Computed values

[PET-MAD-S 1.6 (machine-learned potential)] rhombohedral Sc4AlN5 (R-3m), -3.6% biaxial strain in the (0001) plane: energy relative to the unstrained cell = 47.89 meV/atom, mean in-plane stress, positive in tension = -21.25 GPa